Calculated properties

Task: estimate the r2SCAN+rVV10 on rescaled PBEsol geometries result for the Co impurity on the (0001) surface of hexagonal ruthenium (#194) (Co replacing one edge Ru atom every 8.1 Å along the close-packed, square-faceted A step, on unreconstructed vicinal (01$\bar{1}$9) with alternating A and B steps an average of 10.5 Å apart) (remark: this functional magnetizes the slab; a lower electronic state may be missing).
Answer: local magnetic moment on Co 2.0 Bohr magnetons

Task: estimate the hybrid DFT (HSE06) result for the Sc–vacancy complex (Sc$_{Zr}$–v$_{O}$) in m-zirconia (lowest-energy configuration for each charge state) (remark: not checked against measurements).
Answer: algebraically smallest eigenvalue of P$_{ij}$, the elastic dipole tensor, in the +1 charge state with E$_{F}$ at the valence-band edge (positive if the crystal expands) -5.7 eV, intermediate principal double-force moment of the defect (elastic dipole, positive = expansive), charge +1, Fermi level at the top of the valence band -0.6 eV and largest principal value of the elastic dipole tensor in charge state +1 with the Fermi level at the VBM (positive for lattice expansion) 1.5 eV

Task: estimate the HSE06 on r2SCAN geometries result for interstitial Li atom at an edge-type threading dislocation (a-type) in hexagonal aluminum nitride (#186) (Burgers vector 1/3⟨11-20⟩, line along [0001], glide plane (1-100), core structure: 4 ring, one defect per 10.0 Å of line) (remark: not checked against measurements).
Answer: lowest-formation-energy charge state in the dislocation core, E$_{F}$ at midgap 1 e, equilibrium charge state q in the bulk for E$_{F}$ = E$_{VBM}$ + E$_{g}$/2 1 e, +1/0 charge-state transition energy at the dislocation core, referenced to the bulk valence band edge 2.84 eV and 0/-1 charge-state transition energy at the dislocation core, referenced to the bulk valence band edge 3.48 eV

Task: estimate the PBE0-D3(BJ)//ωB97X-D3(BJ) result for the gas-phase oxidative addition IrCp + CH4 → IrH(CH3)Cp (remark: the same calculation in ωB97M-V missed its lab check on transition metals' reaction enthalpies; strong spin-orbit coupling is left out).
Answer: 298 K reaction enthalpy -211.3 kJ mol⁻¹

Task: estimate the RPBE//rev-vdW-DF2 result for CH$_{2}$CHCH(CH$_{2}$)O* → CH$_{2}$CCH(CH$_{2}$)O* + H* on Rh(100).
Answer: transition-state energy relative to the adsorbed reactant 0.93 eV

Task: estimate the rev-vdW-DF2//r2SCAN+rVV10 result for the reaction O-H* + FeCp2 → O-Fe(C5H5)* + CpH (first ligand exchange) on hydroxylated m-HfO$_{2}$($\bar{1}$11) with 2.3 terminal and 2.3 bridging OH groups per nm² (slab model with a 1.31 nm² lateral cell) (remark: r2SCAN+rVV10 missed its lab check on barriers; a spin crossing wasn't calculated; its electronic state is in doubt; the path was followed in a higher electronic state).
Answer: E$_{a}$ from the adsorbed state 2.43 eV, TS energy vs. separated reactants 1.76 eV, reverse barrier from the adsorbed products 0.52 eV and ΔE‡_overall, largest rise from any state to a subsequent one, desorption step included 2.43 eV

Q: What does r2SCAN+rVV10 on rescaled r2SCAN geometries give for Cl diffusing interstitially in hexagonal palladium silicide (#189) (along the migration path, Cl displaces a host Pd atom and occupies its site) (remark: not checked against measurements; the whole cell distorts at a saddle, so it may depend much on the cell's size; the small cell strains the saddle, raising its energy; one hop wasn't confirmed by a DFT saddle, so a barrier may be higher; a lower path may have been missed)?
A: The migration barrier for 3D diffusion without ZPE correction is 2.34 eV and the 3D diffusion barrier with r2SCAN zero-point correction is 2.33 eV.

Q: What does r2SCAN+rVV10 give for initially bare 4H-SiC(11-20), after adsorbing 0.9 HCl per nm² (1.07 nm² cell) (remark: from a provisional projection)?
A: The mean ICOHP in the starting surface of the silicon–carbon back bonds that remain intact, surface Si subsequently bonded to 1 added Cl is -8.46 eV and the final-state average ICOHP of the unbroken back bonds to C of surface Si atoms having 1 added Cl neighbors is -7.23 eV.

Task: estimate the binary-encounter-Bethe (BEB) theory on G0W0 levels//ωB97X-D3(BJ) result for gaseous IrCp(C4H6) (name: (butadiene)(cyclopentadienyl)iridium) (remark: not checked against measurements).
Answer: total electron-impact ionization cross section at 50 eV 30.2 Å², total electron-impact ionization cross section at 70 eV 31.3 Å², total electron-impact ionization cross section at 100 eV 30.1 Å², total electron-impact ionization cross section at 200 eV 23.5 Å², total electron-impact ionization cross section at 500 eV 13.7 Å² and total electron-impact ionization cross section at 1000 eV 8.27 Å²

Task: estimate the PBEsol on HSE06 geometries result for the Cl–N complex (Cl$_{O}$–N$_{O}$) in α-alumina (charge +1, spin 1/2, about C1 symmetry, nucleus: Al with 5 O at 1.87 to 1.99 Å and 1 N at 1.93 Å, 1.93 Å from the atom with the most spin).
Answer: ²⁷Al quadrupolar coupling constant -4.39 MHz and net spin within the atom's Voronoi cell 0.002 electrons

Task: estimate the harmonic transition-state theory on RPBE//rev-vdW-DF2 result for N$_{2}$H$_{4}$* decomposition to 2 NH$_{2}$* on the (321) surface of molybdenum already carrying 2.4 cyclopentadienyl (Cp) groups per square nanometer (slab area 1.67 × 10⁻¹⁴ cm² per cell) (remark: the layer has a lower arrangement that the search missed; any barrier to entering the layer is left out).
Answer: log10(reaction probability per collision from the gas) at 300 °C, site blocking by the layer ignored -2.9

Task: estimate the ωB97M-V//r2SCAN+rVV10 result for the etch reaction MgCl2(s) + 2 PF3(g) → MgCl2(PF3)2(g) of bulk MgCl$_{2}$ crystal (R-3m) (remark: only r2SCAN+rVV10 has a lab check's verdict).
Answer: overall reaction energy per atom removed 2.19 eV

Task: estimate the rev-vdW-DF2 result for Cp/Ir(100) (slab area 1.86 × 10⁻¹⁴ cm² per cell) (remark: a forced packing, past saturation).
Answer: work function at an adsorbate density of 3.8 nm⁻² 3.84 eV, adsorbate Bader charge, averaged over the adlayer, at 3.8 adsorbates/nm² -0.31 e, work function at an adsorbate density of 4.3 nm⁻² 4.02 eV, adsorbate Bader charge, averaged over the adlayer, at 4.3 adsorbates/nm² -0.27 e, work function at an adsorbate density of 4.8 nm⁻² 3.97 eV and adsorbate Bader charge, averaged over the adlayer, at 4.8 adsorbates/nm² -0.26 e

Task: estimate the LC-ωPBE-D3(BJ)/SMD//B3LYP-D4 with no outer waters result for the aqueous conversion of [Fe(C5H8NO4)(OH)(H2O)3]⁺ (octahedral, sextet, ligand bound by 1 amine N and 1 carboxyl O, protonated at carboxyl O) to [Fe(C5H8NO4)(OH)(H2O)3]⁺ (octahedral, sextet, ligand bound by 2 carboxyl O, protonated at amine N) (ligand, in any protonation state: L-glutamate) (remark: not checked against measurements).
Answer: standard Gibbs energy change (ΔG°, 25 °C) 6.9 kJ mol⁻¹

Q: What does optB88-vdW//rev-vdW-DF2 give for SiH$_{2}$Cl$_{2}$* dissociating into SiHCl$_{2}$* and H* on Ru/Si-terminated RuSi (CsCl type) (110) precovered with 2.1 trimethylenemethane per square nanometre (0.97 nm² cell, tmm: trimethylenemethane) (remark: not checked against measurements; the surface itself rearranges; the layer rearranges into a higher form than its reference, and a lower one may exist; an adsorbed state may be short-lived; it may split as it lands)?
A: The ΔE$_{rxn}$ (species adsorbed separately) is -0.54 eV.

Task: estimate the DFT (r2SCAN) result for interstitial C in PtAl2 (Fm-3m) (C takes a site of Pt and pushes that atom out, under 1 bar each of CH4 and H2, if no compound forms) (remark: not checked against measurements; the lowest interstitial has a host atom off its site, which may take a high barrier to reach; in the undisturbed crystal it would dissolve less, bind to vacancies more strongly and perhaps move faster).
Answer: log10 of the carbon solubility (atoms per host atom) at 100 °C -36.1, log10 of the carbon solubility (atoms per host atom) at 400 °C -17.0 and log10 of the carbon solubility (atoms per host atom) at 800 °C -7.8

Q: What does binary-encounter-Bethe (BEB) theory on G0W0 levels//ωB97X-D3(BJ) give for gaseous BrF2 (name: bromine difluoride) (remark: not checked against measurements)?
A: The total electron-impact ionization cross section at 15 eV is 0.277 Å², the total electron-impact ionization cross section at 20 eV is 1.36 Å², the total electron-impact ionization cross section at 30 eV is 3.25 Å², the total electron-impact ionization cross section at 50 eV is 5.19 Å², the total electron-impact ionization cross section at 70 eV is 5.90 Å² and the total electron-impact ionization cross section at 100 eV is 6.11 Å².

Q: What does HSE06-D3(BJ)//r2SCAN+rVV10 with a CCSD(T) cluster correction give for the reaction N-Si(SiCl3)(NH2)2* + NH3 → N-Si(NH2)3* + SiHCl3 (co-reactant's ligand exchange; following N-H* + Si2Cl6 → N-Si(SiCl3)Cl2* + HCl and then N-Si(SiCl3)Cl2* + NH3 → N-Si(SiCl3)Cl(NH2)* + HCl and then N-Si(SiCl3)Cl(NH2)* + NH3 → N-Si(SiCl3)(NH2)2* + HCl; the grafted Si is bonded to one NH of the surface; SiCl3 = trichlorosilyl) on β-Si3N4(0001) with 6.0 NH2 and 6.0 NH per nm² (1.50 nm² cell) (remark: r2SCAN+rVV10 missed its lab check on barriers)?
A: The activation energy E$_{a}$ measured from the adsorbed state is 0.78 eV, the energy of the transition state with respect to the infinitely separated reactants is 0.40 eV, the reverse barrier from the adsorbed products is 1.37 eV and the effective activation barrier E$_{eff}$ (maximum height of any state above any preceding state, desorption included) is 0.78 eV.

Q: What does ωB97M-V/SMD//B3LYP-D4 give for Si-N bond breaking by H2O (aqueous, Si3N4 cluster model Si(NH$_{2}$)$_{3}$-NH$_{2}$) (neat H₂O, associative path, 2 added explicit H₂O) (remark: this method missed its lab check; the change with temperature is unreliable; ωB97M-V's Si-N barriers are far below those from measured etch rates)?
A: The Gibbs free energy barrier at 80 °C (largest rise from the reactants or any preceding minimum) is 89.1 kJ mol⁻¹, the decadic logarithm of the Eyring–Polanyi rate per bond in s⁻¹ at 80 °C in neat water is -0.3, the Gibbs free energy barrier at 160 °C (largest rise from the reactants or any preceding minimum) is 102.5 kJ mol⁻¹ and the decadic logarithm of the Eyring–Polanyi rate per bond in s⁻¹ at 160 °C in neat water is 0.6.

Task: estimate the r2SCAN+rVV10 result for one Br atom on free-standing graphene with a single C vacancy whose 3 rim atoms are replaced by N (where it lands) (remark: within the noise).
Answer: frozen-sheet ν̃_harm of the 2nd highest guest mode 77 cm^-1 and 3rd highest harmonic normal-mode frequency of the guest with all host atoms frozen 72 cm^-1

Task: estimate the DFT (r2SCAN) result for an interface-near V_Ge in pseudomorphically strained Ge on Si(001) (3.6 Å on the Ge side of interface 1, site bonded to 4 Ge atoms) (remark: one site in one model; shallow levels aren't counted).
Answer: most stable defect charge state with the Fermi energy at the top of the germanium valence band -1 e and q at E$_{F}$ = E$_{CBM}$ of Ge -2 e

Task: estimate the harmonic transition-state theory on rev-vdW-DF2 result for the reaction Mo(C6H6)2* → Mo(cyclo[CCHCHCHCHCH])(C6H6)* + H* on Si-terminated tetragonal MoSi2(112) precovered with 3.6 N(CH3)2 per nm² (slab area 1.65 × 10⁻¹⁴ cm² per cell) (remark: this method missed its lab check on clean surfaces' barriers; the surface itself rearranges; may be too fast, as any rise to the separated fragments isn't counted).
Answer: decadic logarithm of the forward rate coefficient in s⁻¹ at 200 °C -2.4, decadic logarithm of the forward rate coefficient in s⁻¹ at 300 °C 0.1, decadic logarithm of the forward rate coefficient in s⁻¹ at 400 °C 1.8 and log10(reaction probability per collision from the gas) at 300 °C, site blocking by the layer ignored -10.8

Task: estimate the r2SCAN+rVV10 result for the band of the antisymmetric Zn-F stretch of F bonded to three Zn (mixed with the skeletal bend at Zn bonded to four F and O; skeletal bend at Zn bonded to two F and two O; 10 modes per cell) on fluorinated wurtzite ZnO(10-10), with 11.9 F per nm² (computational cell 1.3 nm² in area) (remark: such values missed their lab check in r2SCAN+rVV10; less sure, as it couples to atoms that were held).
Answer: intensity-weighted centroid of the harmonic frequencies 374 cm^-1

Task: estimate the HISS result for F added to a Si dangling bond backed by two C and one N, near the interface between nitrided SiO$_{2}$ and the (11$\bar{2}$0) face of 4H-SiC (distance 0.7 Å from interface 2 into 4H-SiC) (remark: one site in one model; shallow levels aren't counted; a lower structure may be missing).
Answer: equilibrium defect charge for any Fermi-level position in the band gap of 4H-SiC 0.00 e